Computed values

Formula  Symmetry  Method  Mean imaginary part of the interband dielectric function from 800 to 2500 nm
Ca$_{2}$Pd$_{2}$Pt$_{4}$P  I4/mmm, tetragonal  r2SCAN meta-GGA  44
Ba2AuGaP  P21/m  r²SCAN+rVV10  13
ErRhGe  Pnma, orthorhombic  r2SCAN meta-GGA  28
Nb2V3Rh  P63/mmc  r2SCAN meta-GGA  53
LaMgRu  Cmce, orthorhombic  r2SCAN meta-GGA  24
Pd8CuGe2  Immm  r2SCAN meta-GGA  46
Ti$_{4}$ZnC$_{2}$S  P-6m2, hexagonal  r2SCAN meta-GGA  32
TaPdP$_{2}$  Pnma, orthorhombic  r2SCAN meta-GGA  33
YMgCu$_{2}$Si$_{2}$  P-3m1, trigonal  r2SCAN meta-GGA  17
HfZrCu$_{6}$  R-3, rhombohedral  r2SCAN meta-GGA  22
V$_{6}$BC$_{3}$  P2$_{1}$/m, monoclinic  r2SCAN meta-GGA  43
PtAg3  R-3m  r2SCAN meta-GGA  31